DFT results

compound & symmetry & system & theory & remark & result \\
\hline
SnBiSbTe4 & P21/m & on the lattice of GeBiSbTe4 & HSE06 & - & calculated Eg (direct) 0.536 eV \\
CdClCs₂I₃ & Immm & - & r2SCAN & - & atomic volume 44.2 Å³/atom \\
hafnium tin platinum sulfide (HfSnPtS₆) & P3̄1m & - & rSCAN & doubtful: it includes the strain energy of another functional's geometry & energy relative to the ordered P312 structure -39.54 meV/atom \\
silver germanide (Ag₅Ge) & C2/m & - & PET-MAD-S 1.6 (machine-learned potential) & - & incompressibility 86 GPa \\